Simulation summary

When the (110) facet of Au2CaBa (P4/mmm, No. 123) (8.0 Å film) is calculated with PBEsol, the surface energy σ is 0.59 J m-2.
We ran HISS on the (100) facet of PtZr2Ge2 (P4/mbm, No. 127) (6.5 Å film) (remark: doubtful: it includes the strain energy of another functional's geometry) and found that its surface energy σ is 1.75 J m-2.
We ran PBEsol on the (111) facet of SnCu3 (Pm-3m, No. 221) (8.8 Å film) and found that its surface energy σ is 0.93 J m-2.
We ran PBEsol on the (11-20) facet of Pd6Ba2GeAs (R-3m, No. 166) (13.3 Å film) and found that its surface energy σ is 0.95 J m-2.
We ran PET-OMAD-S+D3(BJ) (machine-learned potential) on the (10-11) facet of Bi2Cs3Cl9 (P321, No. 150) (10.8 Å film) (remark: doubtful) and found that its surface energy σ is 0.24 J m-2.
We ran BEEF-vdW on the (110) facet of ScTe (P4/nmm, No. 129) (14.1 Å film) (remark: doubtful: it includes the strain energy of another functional's geometry) and found that its surface energy σ is 0.39 J m-2.
We ran BEEF-vdW on the (100) facet of Zn9Mg2Ca (C2/m, No. 12) (4.2 Å film) (remark: doubtful: it includes the strain energy of another functional's geometry) and found that its surface energy σ is 0.82 J m-2.
We ran PET-OMat-S (machine-learned potential) on the (100) facet of Ni7Ge2Si (I4/mmm, No. 139) (3.6 Å film) and found that its surface energy σ is 1.67 J m-2.
When the (10-11) facet of Sr4S3 (R-3m, No. 166) (7.3 Å film) is calculated with MS0 (remark: doubtful: it includes the strain energy of another functional's geometry), the surface energy σ is 0.86 J m-2.
When the (110) facet of NaKRbSb (F-43m, No. 216) (8.6 Å film) is calculated with HISS (remark: doubtful: it includes the strain energy of another functional's geometry), the surface energy σ is 0.26 J m-2.
When the (110) facet of TaN (I41md, No. 109) (9.2 Å film) is calculated with HISS+SOC (remark: doubtful: it includes the strain energy of another functional's geometry), the surface energy σ is 3.50 J m-2.
We ran HSEsol on the (11-20) facet of NaK4At5 (R-3m, No. 166) (7.5 Å film) (remark: doubtful: it includes the strain energy of another functional's geometry) and found that its surface energy σ is 0.18 J m-2.
We ran HSE06 on the (100) facet of Mo2Sb3 (C2/m, No. 12) (11.8 Å film) (remark: doubtful: it includes the strain energy of another functional's geometry) and found that its surface energy σ is 0.72 J m-2.
We ran PET-OMAD-S (machine-learned potential) on the (100) facet of AlPd2Sr2 (Fdd2, No. 43) (5.1 Å film) and found that its surface energy σ is 0.88 J m-2.
When the (110) facet of BiInAg (F-43m, No. 216) (7.2 Å film) is calculated with r2SCAN, the surface energy σ is 0.42 J m-2.
We ran HSE06 on the (100) facet of Zn2Hg3Te5 (C2, No. 5) (5.0 Å film) and found that its surface energy σ is 0.28 J m-2.
We ran r2SCAN+SOC on the (001) facet of Sc3GeS2 (Immm, No. 71) (11.2 Å film) (remark: doubtful: it includes the strain energy of another functional's geometry) and found that its surface energy σ is 1.14 J m-2.
When the (11-20) facet of AlNb4SiC2 (P-6m2, No. 187) (4.7 Å film) is calculated with MACE-MPA-0 (machine-learned potential), the surface energy σ is 2.32 J m-2.
When the (010) facet of Pd5Mo (Cmmm, No. 65) (5.8 Å film) is calculated with MEAM (force field), the surface energy σ is 1.62 J m-2.
We ran EAM (force field) on the (001) surface of Pd2AuCu2 (C2/m) (8.6 Å film) and found that its surface energy σ is 1.79 J m-2.
When the (10-11) facet of Ag2Ti (P6/mmm, No. 191) (4.5 Å film) is calculated with rev-vdW-DF2 (remark: doubtful: it includes the strain energy of another functional's geometry), the surface energy σ is 1.32 J m-2.
We ran HSE06 on the (110) surface of Pd3AuZn4 (P4/mmm) (6.1 Å film) (remark: doubtful: it includes the strain energy of another functional's geometry) and found that its surface energy σ is 1.18 J m-2.
We ran PET-OMat-S (machine-learned potential) on the (100) surface of Ta2Si (Pnma) (16.8 Å film) and found that its surface energy σ is 2.94 J m-2.
When the (11-20) facet of LaCaAsSe (R3m, No. 160) (10.7 Å film) is calculated with r2SCAN, the surface energy σ is 1.05 J m-2.